| Formula | System | Functional | Shortest bond from adsorbate C to surface Mo [angstrom] |
|---|---|---|---|
| acetic acid adsorbed on clean Mo(110) | molecular adsorption, coverage 0.89 nm⁻² | rev-vdW-DF2 | 2.22 |